* Pt3Sn(111) in contact with Si2N2O(110) (sinoite structure): r2SCAN+rVV10 (remark: this method failed its lab check) contact angle 59 degrees
* Au(111) in contact with N-terminated Ti3AlN(111) (antiperovskite structure): r2SCAN+rVV10 (remark: this method failed its lab check) contact angle 10 degrees
* TiN(001) on Mo2N(101) (anti-anatase structure): r2SCAN+rVV10 contact angle 57 degrees
* Sr(111) on La2O3(0001) (A-type sesquioxide structure): r2SCAN+rVV10 (remark: this method failed a lab check: a work of adhesion's change between two substrates) contact angle 53 degrees
* Pt(111) in contact with NiGe(111) (MnP structure): r2SCAN+rVV10 (remark: this method failed its lab check) contact angle 53 degrees
* Ir(111) in contact with ReB2(11−20) (rhenium diboride structure): r2SCAN+rVV10 contact angle 39 degrees
* Sb(0001) in contact with CaWO4(001) (scheelite structure): r2SCAN+rVV10 (remark: this method failed a lab check: a work of adhesion's change between two substrates) contact angle 76 degrees
* Au(001) on C-ended MoC(0001) (tungsten carbide structure): r2SCAN+rVV10 contact angle 19 degrees
* Al(111) in contact with TaN(11−20) (ε-TaN structure): r2SCAN+rVV10 (remark: this method failed its lab check) contact angle 40 degrees
* TiN(001) in contact with V-terminated VB2(0001) (aluminium diboride structure): r2SCAN+rVV10 (remark: this method failed its lab check) contact angle 21 degrees
* Tl(0001) in contact with Si3N4(0001) (β-silicon nitride structure): r2SCAN+rVV10 (remark: this method failed its lab check) contact angle 72 degrees
* Au(111) in contact with ScB2(10−11) (aluminium diboride structure): r2SCAN+rVV10 (remark: the work of adhesion missed its lab check) contact angle 22 degrees
* Cd(0001) in contact with TiO2(101) (rutile structure): r2SCAN+rVV10 (remark: this method failed a lab check: a work of adhesion's change between two substrates) contact angle 77 degrees
* Zn(0001) in contact with LaB6(111) (calcium hexaboride structure): r2SCAN+rVV10 (remark: the work of adhesion missed its lab check) contact angle 0 degrees